DFT results

compound, symmetry, case, method, remark, result
RhNi3, Pm-3m, "(111) facet, 8.2 Å film", PBEsol, -, magnetic moment 0.72 μB/atom
TiSe2, Fd-3m, "(001) facet, 10.0 Å film", HISS, -, electron affinity 5.33 eV
TiSn3SSe7, P3m1, -, HSE06, -, calculated widest gap near the Fermi level 0.788 eV; calculated gap between filled and empty levels 0.788 eV
MnAl5, P21/m, "neutral aluminum vacancy (VAl) (site 4 of 4), 36-atom cell", MS-PBEl, -, density of states within about 0.4 eV of the Fermi level 0.427 states/eV per atom; spin polarisation near the Fermi level -23.12 %; net spin moment of the cell 12.01 μB; largest spin moment on one atom 2.625 μB
ordered NaInAs0.25P0.75, P1, -, r2SCAN, -, hole mass (harmonic mean over directions) 0.542 m_e; shear modulus (Hill average) 16.53 GPa; Young's modulus (Hill average) 42.74 GPa; energy of mixing from NaInP and NaInAs in the C2/m structure 1.059 meV/atom; Poisson's ratio (Hill average) 0.293; longitudinal speed of sound in a polycrystal 3.811 km/s
Ca3Hf2TaN6, C2/m, "(100) facet, 6.9 Å film", r2SCAN, -, surface energy 1.21 J/m2
ordered Pt2Ge0.5Si0.5, P4/mmm, "neutral antisite platinum on the germanium sublattice (PtGe), 24-atom cell", r2SCAN, -, mean outward shift of the defect site's first shell of neighbours 0.072 Å; largest shift of a host atom 0.252 Å
YScAu2Ge2, P3m1, -, rMS-RPBEl, -, density of states within about 0.2 eV of the Fermi level 0.330 states/eV per atom
CdSn3Se4, P4/mmm, "(110) facet, 14.7 Å film", r²SCAN+SOC, -, work function 3.99 eV
La2PdGa10, -, "(101) film, about 13 Å thick (on the ordered crystal's own axes), with Ge for the outermost Ga", HSE12s, -, density of states within about 0.2 eV of the Fermi level 0.265 states/eV per atom
Cs2IrCl4Br2, I4/mmm, "(101) facet, 11.9 Å film", rMS-RPBEl, doubtful: it includes the strain energy of another functional's geometry, surface energy 0.00 J/m2
NbSi4C5, I-4m2, "neutral Si-on-Nb antisite, 50-atom cell", PBEsol, "doubtful: the cells may differ in a second way, such as a distortion that only some of them made, so their differences needn't come from the stated change", density of states within about 0.4 eV of the Fermi level 0.171 states/eV per atom
RuNi4Ga5, P4/mmm, -, r2SCAN, -, density of states within about 0.2 eV of the Fermi level 0.463 states/eV per atom
MgCdZnO3, P2/m, "neutral oxygen vacancy (VO) (next to 2 Cd and 4 Mg), 24-atom cell, from the pure elements", r²SCAN+D3(BJ), -, formation energy 4.65 eV
HfTi2Te2Se4, C2/c, -, HSE06+D3(BJ), doubtful: it includes the strain energy of another functional's geometry, energy of mixing from HfTi2Se6 and HfTi2Te6 in the P-31c structure 13.04 meV/atom
Ta3TiC2Sn2, P3m1, "neutral carbon vacancy (VC) (next to 6 Ta), 32-atom cell", PBEsol, -, density of states within about 0.4 eV of the Fermi level 0.527 states/eV per atom
CrAs2, Pnn2, -, SCAN+rVV10, -, largest spin moment on one atom 2.592 μB
Hf6ZnGa2, P-62m, "neutral antisite zinc on the gallium sublattice (ZnGa), 27-atom cell, from the pure elements", PET-OMat-S (machine-learned potential), doubtful: it relaxed to a cell whose proportions differ from the given one's by over 8%, formation energy 0.91 eV
kesterite-type Cu2ZnGeS4, -, "zinc-site scandium (ScZn), 1 in 5", r²SCAN+D3(BJ)-ATM, -, substitution energy -1.28 eV
Ru2NiAgAl6, Amm2, "neutral antisite nickel on the ruthenium sublattice (NiRu) (next to 9 Al, 1 Ni and 4 Ru), 30-atom cell", r2SCAN, -, density of states within about 0.4 eV of the Fermi level 0.270 states/eV per atom
RbMg4Sb3, R-3m, "neutral antimony vacancy (VSb) (8-fold site), 32-atom cell", LDA, "doubtful: the moment doesn't fit the electron count, so bands are partly filled on this k-mesh", net spin moment of the cell 0.554 μB; largest spin moment on one atom 0.074 μB
RhPt8, I4/mmm, -, HSE06, -, calculated band gap 0.00 eV
Au2GaSn2, Cmc21, "(110) facet, 8.1 Å film", vdW-DF-cx, -, density of states within about 0.2 eV of the Fermi level 0.402 states/eV per atom
Sr7Ag3, P63mc, -, vdW-DF-C09, -, density of states within about 0.4 eV of the Fermi level 0.772 states/eV per atom